Simulation summary

We ran HSE06 on r2SCAN geometries on an In atom (bonded to 6 O at 2.11 to 2.61 Å) in amorphous InGaZnO4 of low density (4.75 g/cm³) (defect-free, quenched sample 8) (remark: such values missed their lab check, which had only other elements; a learned potential made the glass) and found that its quadrupole coupling C_Q of ¹¹⁵In is 302 MHz.